Computed values

DFT-PBEsol predicts that CaGeN2 (space group R-3m) has a heat of formation of -0.3 eV per atom.
DFT-r2SCAN gives B2AsSb (space group R3m) (+3% uniaxial strain along [0001]) an effective mass of electrons of 0.31 mₑ.
optB88-vdW predicts that tetragonal InAl2N3 (space group I-4m2) (under biaxial strain of -3% in the (001) plane) has a strain energy of 16.38 meV atom⁻¹ and an avg. in-plane stress (+ = tension) of -7.391 GPa.
PET-MAD-S 1.6 (machine-learned potential) gives tetragonal In2AlP2Sb (space group I-4m2) a heat of formation of -0.4 eV per atom.
PBE0@PBE predicts that rock-salt sodium hydride (at a pressure of 6 GPa) has a calculated E_gap of 5.9 eV.
DFT (LDA) predicts that sphalerite zinc(II) selenide (uniaxial strain ∥ [001]: -2%) has an effective mass of electrons of 0.08 mₑ. When unstrained ZnSe (zincblende, F-43m) is measured, the electron mass is 0.14 m_e.
PET-OMAD-S (machine-learned potential) predicts that trigonal B8P7N (space group P3m1) (remark: doubtful) has an average lattice thermal conductivity at room temperature of 185.1 W m⁻¹ K⁻¹, a lattice thermal conductivity κ⊥ (normal to c) at room temperature of 179.2 W m⁻¹ K⁻¹, a c-axis lattice thermal conductivity at room temperature of 196.8 W m⁻¹ K⁻¹ and an average lattice thermal conductivity of the isotopically pure crystal at room temperature of 196.3 W m⁻¹ K⁻¹.
DFT (LDA) predicts that Ti2CuGa (space group I4/mmm) (on the lattice of Ti2CuAl) has a net magnetization of 0.0 Bohr magnetons per atom.
PET-OMAD-S (machine-learned potential) gives tetragonal Mg4PbGe (space group P4/mmm) a G_Hill of 29.88 GPa, a Young's modulus (Voigt–Reuss–Hill average) of 72.50 GPa, a Γ-point frequency of the computational cell's topmost phonon branch of 293.9 cm^-1, an enthalpy of mixing ΔH_mix from the Fm-3m end members Mg2Pb and Mg2Ge of 19.57 meV atom⁻¹, a ν_VRH of 0.213 and a longitudinal sound velocity vl (polycrystalline) of 4.333 km/s.
DFT-PBEsol gives Ti2CS MAX phase (under biaxial strain of +1% in the (0001) plane) a lattice parameter a of 3.197 Å, a c-axis length of 11.08 Å, a calculated density of 4.735 g/cm^3, a mean nearest-neighbour (NN) spacing of 2.234 Å, a shortest S nearest-neighbour distance of 2.487 Å and a maximum first-shell bond length around sulfur of 2.487 Å. Experiment gives unstrained Ti2CS (211 MAX phase, P63/mmc) a = 3.216, c = 11.22 Å and a density of 4.62 g/cm³.
DFT-PBEsol predicts that Pd (space group Fm-3m) (+2.25% shear strain between [110] and [001]) has a mean nearest-neighbour (NN) spacing of 2.719 Å, a shortest Pd nearest-neighbour distance of 2.719 Å and a maximum first-shell bond length around palladium of 2.763 Å.
EAM (force field) predicts that cubic PtCu2Al (space group Fm-3m) (remark: doubtful: the cell is unstable against strain in DFT) has a G_Hill of 26.18 GPa, a Young's modulus (Voigt–Reuss–Hill average) of 73.80 GPa, an elastic stiffness constant C11 of 139.7 GPa, an elastic stiffness constant C12 of 134.0 GPa, an elastic stiffness constant C44 of 74.08 GPa and a ν_VRH of 0.409.
DFT-r2SCAN predicts that orthorhombic WTiN (space group Pmn2_1) has a calculated E_gap of 0.0 eV.
PET-OMAD-S (machine-learned potential) predicts that B1 lanthanum phosphide has a G_Hill of 20.15 GPa, a Young's modulus (Voigt–Reuss–Hill average) of 54.98 GPa, an elastic stiffness constant C11 of 151.6 GPa, an elastic stiffness constant C12 of 25.66 GPa, an elastic stiffness constant C44 of 7.02 GPa and a ν_VRH of 0.364.
TASK predicts that α-gallium(III) nitride has a calculated min. direct gap of 3.142 eV. When GaN (P63mc) is measured, the band gap is 3.4 eV (hexagonal).
DFT-r2SCAN predicts that trigonal Hf3WAl2C2 (space group P3m1) has a heat of formation of -0.6 eV per atom.